Simulation summary

Crystal, Symmetry, Method, Result
BeCdS4Zn2, I-42m, r2SCAN+rVV10, D_calc 4.13 g/cm3; signed distance to the hull of all other phases (positive above) 16 meV atom⁻¹; E_coh 3.58 eV per atom
Ba5O13Sn4, I4/mmm, r²SCAN, D_calc 6.97 g/cm3; signed distance to the hull of all other phases (positive above) 0 meV atom⁻¹; E_coh 5.25 eV per atom
RbKSi2, I41/acd, r²SCAN, D_calc 2.34 g/cm3; signed distance to the hull of all other phases (positive above) 18 meV atom⁻¹; E_coh 2.85 eV per atom
RhTaTe2, Pmna, rev-vdW-DF2, D_calc 9.43 g/cm3; signed distance to the hull of all other phases (positive above) 86 meV atom⁻¹; electronic DOS g(E_F) 0.63 per eV per atom